First-principles data

## clean Si(001)-2×1, reaction Si3H8(g) → SiH(SiH3)2* + H* (dissociative adsorption) at the two atoms of one dimer (bare Si and bare Si), 2.36 nm² cell
RPBE//r2SCAN+rVV10 results
remark: not checked against measurements
energy of adsorption before reaction, with negative values for bound states: 0.19 eV
overall reaction energy, from the separated reactants to the product: -1.61 eV

## a-SiO₂ (4.1 Si-CH₃/nm²), etch step (*O)3Si(CH3) + HF(g) → (*O)3SiF + CH4(g) (HF replacing CH3), Si site with initial Si-O bond lengths of 1.61, 1.64 and 1.66 Å and Si-C of 1.84 Å, cleavage of the 1.84 Å bond, 1.45 nm² surface cell
HSE06-D3(BJ)//r2SCAN+rVV10 with a CCSD(T) cluster correction results
remark: not checked against measurements; one patch of a glass that a learned potential made; one site of one small amorphous model
energy change on adsorption of the intact reactant (negative if bound): -0.37 eV

## Si₀.₅Ge₀.₅(100)(2×1) with one H per dimer atom, etch step (*Ge)2(*GeH)SiH + Cl2(g) → (*Ge)2SiHCl + *GeHCl (Cl2 breaking the Si-Ge dimer bond), Si site, starting bonds (Å): H 1.49, Ge 2.38, Ge 2.39, Ge 2.44, cell 1.22 nm²
HSE06-D3(BJ)//r2SCAN+rVV10 results
remark: not checked against measurements; one random arrangement of the alloy
energy of adsorption before the reaction step (negative if bound): -0.24 eV
reaction energy ΔE_r from the isolated reactants to the product: -3.20 eV
reaction energy from the separated reactants to the product, at the best site found: -3.37 eV

## NH₂/NH-terminated β-Si₃N₄(0001) (6.0 NH₂/nm², 6.0 NH/nm²), etch step (*N)2SiF2 + H2S(g) → (*N)SiF2(SH) + *NH (H2S breaking the Si-N back bond; once the site has reacted with 1 HF; the site also has a dative bond to *NH2), cell area 1.50 nm²
r2SCAN+rVV10 results
remark: not checked against measurements
energy change on adsorption of the intact reactant (negative if bound): -0.42 eV
energy of the product state with respect to the non-interacting reactants: 0.05 eV